[DD-PBE0 on HSE06 geometries] zircon-type HfO4Si, B replacing Si complexed with the O vacancy (B_Si–V_O), charge 0, spin 1/2, about Cs symmetry, nucleus: Hf with 7 O at 2.10 to 2.29 Å, 3.61 Å from the atom with the most spin: ∫(ρ↑ − ρ↓) dV over the atom's Voronoi cell = 0.261 electrons
[PBEsol on HSE06 geometries] wurtzite GaN, Mn replacing Ga complexed with Sc replacing Ga (Mn_Ga–Sc_Ga), charge +1, spin 3/2, about Cs symmetry, nucleus: Sc with 4 N at 2.04 to 2.12 Å, part of the defect, 3.16 Å from the atom with the most spin: ∫(ρ↑ − ρ↓) dV over the atom's Voronoi cell = 0.016 electrons
[DD-PBE0 on HSE06 geometries] monoclinic HfO2 (P21/c, no. 14), Ta replacing Hf complexed with Zr replacing Hf (Ta_Hf–Zr_Hf), charge -1, spin 1, about C1 symmetry, nucleus: Hf with 7 O at 2.06 to 2.25 Å, 3.39 Å from the atom with the most spin: ∫(ρ↑ − ρ↓) dV over the atom's Voronoi cell = 0.013 electrons
[r2SCAN on HSE06 geometries] beta-Si3N4 (P63/m), O on N's site next to Si on N's site, charge -1, spin 1/2, on the N site with 3 Si at a mean 1.74 Å and the N site with 3 Si at a mean 1.74 Å, about C1 symmetry, nucleus: Si with 3 N at 1.75 to 1.78 Å, with the most spin: ∫(ρ↑ − ρ↓) dV over the atom's Voronoi cell = 0.419 electrons
[r2SCAN on HSE06 geometries] 4H-CSi, B replacing C complexed with Cl replacing C (B_C–Cl_C), 4H polytype, charge -1, spin 1/2, on the hexagonal site of C and the quasi-cubic site of C, about C1 symmetry, nucleus: Si with 4 C at 1.89 to 1.90 Å and 1 Si at 2.64 Å, 2.64 Å from the atom with the most spin: ∫(ρ↑ − ρ↓) dV over the atom's Voronoi cell = 0.057 electrons
[DD-PBE0 on HSE06 geometries] cubic O3Y2, Y vacancy complexed with H at an interstitial site (V_Y–H_i), charge -1, spin 1/2, on the Y site with 6 O at a mean 2.28 Å, about C1 symmetry, nucleus: Y with 6 O at 2.21 to 2.35 Å, 2.34 Å from the atom with the most spin (remark: this charge is never the stable one): ∫(ρ↑ − ρ↓) dV over the atom's Voronoi cell = -0.007 electrons
[HSE06] C (Fd-3m), Mn on C's site, charge +1, spin 1, about C3v symmetry, nucleus: Mn with 12 C at 1.77 to 2.56 Å, part of the defect and with the most spin: ∫(ρ↑ − ρ↓) dV over the atom's Voronoi cell = 2.262 electrons, integrated s spin density inside the atomic PAW sphere = 0.019 electrons, l = 1 component of the spin population in the atom's PAW sphere = -0.033 electrons, integrated d spin density inside the atomic PAW sphere = 2.242 electrons
[DD-PBE0 on HSE06 geometries] diamond-cubic Ge (Fd-3m, no. 227), substitutional S dopant complexed with O at an interstitial site (S_Ge–O_i), at the measured lattice, charge +1, spin 1/2, about C1 symmetry, nucleus: Ge with 3 Ge at 2.43 to 2.45 Å, with the most spin: ∫(ρ↑ − ρ↓) dV over the atom's Voronoi cell = 0.333 electrons
[r2SCAN on HSE06 geometries] Si-I, substitutional Sn dopant complexed with Ni at an interstitial site (Sn_Si–Ni_i), charge +1, spin 1/2, about Cs symmetry, nucleus: Si with 4 Si at 2.34 to 2.37 Å, 4.46 Å from the atom with the most spin, mean of 2 alike (remark: sensitive to the k-mesh): ∫(ρ↑ − ρ↓) dV over the atom's Voronoi cell = 0.015 electrons
[PBEsol on HSE06 geometries] monoclinic GaInO4Zn (P2/m, no. 10), Li replacing Zn complexed with F at an interstitial site (Li_Zn–F_i), Ga and Zn ordered in rows, charge -1, spin 1/2, about C1 symmetry, nucleus: In with 6 O at 2.14 to 2.23 Å, 5.04 Å from the atom with the most spin: ∫(ρ↑ − ρ↓) dV over the atom's Voronoi cell = 0.000 electrons
[DD-PBE0 on HSE06 geometries] alpha-quartz O2Si, Al replacing Si complexed with S replacing O (Al_Si–S_O), charge +2, spin 1/2, about C1 symmetry, nucleus: Al with 4 O at 1.66 to 1.92 Å and 1 Si at 2.62 Å, part of the defect, 3.57 Å from the atom with the most spin: ∫(ρ↑ − ρ↓) dV over the atom's Voronoi cell = 0.000 electrons
[PBEsol on HSE06 geometries] zinc blende GaP (F-43m, no. 216), O replacing P complexed with the Ga vacancy (O_P–V_Ga), charge -1, spin 1/2, about C1 symmetry, nucleus: P with 3 Ga at 2.32 to 2.36 Å, 3.44 Å from the atom with the most spin: ∫(ρ↑ − ρ↓) dV over the atom's Voronoi cell = 0.235 electrons
[r2SCAN on HSE06 geometries] m-O2Zr, Cl replacing O complexed with Ta replacing Zr (Cl_O–Ta_Zr), charge +1, spin 1/2, on the O site with 3 Zr at a mean 2.09 Å, about C1 symmetry, nucleus: Zr with 7 O at 2.04 to 2.32 Å, 4.0 Å from the atom with the most spin: ∫(ρ↑ − ρ↓) dV over the atom's Voronoi cell = 0.025 electrons
[r2SCAN on HSE06 geometries] zinc blende AsGa (F-43m, no. 216), B replacing Ga complexed with the Ga vacancy (B_Ga–V_Ga), charge 0, spin 3/2, about Cs symmetry, nucleus: As with 3 Ga at 2.45 to 2.46 Å, 4.33 Å from the atom with the most spin (remark: the ground state is unsure): ∫(ρ↑ − ρ↓) dV over the atom's Voronoi cell = 0.540 electrons
[PBEsol on HSE06 geometries] HfO4Zr (Pc, no. 7), Mg replacing Hf complexed with Y replacing Hf (Mg_Hf–Y_Hf), polar orthorhombic phase, Hf and Zr in alternate (001) planes, charge 0, spin 1/2, about C1 symmetry, nucleus: Hf with 8 O at 2.04 to 2.63 Å, 2.63 Å from the atom with the most spin (remark: a lower, rearranged state exists): ∫(ρ↑ − ρ↓) dV over the atom's Voronoi cell = -0.007 electrons
[DD-PBE0 on HSE06 geometries] zinc blende InP (F-43m, no. 216), P antisite on the In site complexed with Si replacing In (P_In–Si_In), charge +2, spin 1/2, about Cs symmetry, nucleus: P with 1 P at 2.25 Å and 3 In at 2.63 to 2.66 Å, 4.29 Å from the atom with the most spin: ∫(ρ↑ − ρ↓) dV over the atom's Voronoi cell = 0.075 electrons